Simulation summary

We ran RPBE//r2SCAN+rVV10 on the ligand transfer F* + TiCl4 → Cl* + TiFCl3, which hands Cl to a top La atom (originally bonded to 9 F) on LaF3(0001) (1.33 nm² cell) (remark: r2SCAN+rVV10 missed its lab check on barriers; a higher saddle may lie on the way; other bonds change too; the saddle may be that of another motion) and found that its activation barrier (from the adsorbed state) is 0.34 eV, its transition-state energy (relative to the separated reactants) is 0.54 eV, its reverse barrier (from the adsorbed products) is 0.49 eV and its overall barrier (largest rise from any state to a later one, desorption included) is 0.54 eV.